At the mBEEF level, SnSi$_6$C [P3m1] (P = 10 GPa) shows an electronic density of states near the Fermi level (within about 0.2 eV) of 0.152 states/eV per atom.

At the HSE06+D3(BJ) level, BiSbSe$_3$ [Pmn2$_1$] shows a mixing energy relative to Sb$_2$Se$_3$ and Bi$_2$Se$_3$ in the Pnma structure of 7.160 meV per atom.

According to DD-PBE0, InAlO$_3$ [Pmn2$_1$] has a calculated E$_{gap}$ of 5.0 eV.

According to PET-MAD-S 1.6 (machine-learned potential), NbCuZn [P-6m2] has an incompressibility of 140 GPa.

According to GGA-PBEsol, CsMgSb [P4/nmm] (remark: without LO-TO splitting) has a highest phonon wavenumber at q = 0 (without LO–TO splitting) of 253 cm^-1.

At the PET-OMat-S (machine-learned potential) level, YV2Ga2 [I4/mmm] (at 10 GPa) (remark: without LO-TO splitting) shows a highest phonon wavenumber at q = 0 (without LO–TO splitting) of 292 cm^-1.

At the HSE level, InAl$_4$P$_3$As$_2$ [R3m] (P = 3 GPa) shows a calculated E$_{gap}$ of 1.8 eV.

According to PBEsol+D3, Mg$_6$TeS$_5$ [Pm] (remark: doubtful: it includes the strain energy of another functional's geometry) has an enthalpy of formation of -1.3 eV atom⁻¹.

According to MACE-MPA-0 (machine-learned potential), AgScZr2 [P4mm] has a VRH shear modulus G of 32.78 GPa, a Young's modulus E in the Hill approximation of 86.45 GPa, a single-crystal elastic constant C11 of 130.2 GPa, a single-crystal elastic constant C12 of 37.35 GPa, a single-crystal elastic constant C13 of 68.75 GPa and a single-crystal elastic constant C33 of 105.3 GPa.

At the optB88-vdW level, Hf$_2$ZrGa$_3$Al$_6$ [Fmmm] (+1.6% (001) biaxial strain, out-of-plane dimension fixed) shows an electronic density of states near the Fermi level (within about 0.4 eV) of 0.323 states/eV per atom.

At the vdW-DF-cx level, TiPtNiZn [I$\bar{4}$m2] (uniaxial [100] strain of -1.5%) shows a ⟨v$_F$⟩ of 1.692 10⁵ m/s, a ΔE vs. the undeformed cell of 0.552 meV per atom and an applied uniaxial stress (σ > 0 for tension) of -0.955 GPa.

At the TM level, CdMgSTe [Pmm2] (-2.25% (100) biaxial strain, out-of-plane dimension fixed) shows a ΔE vs. the undeformed cell of 10.74 meV per atom and an average in-plane normal stress (+ tensile, − compressive) of -2.660 GPa.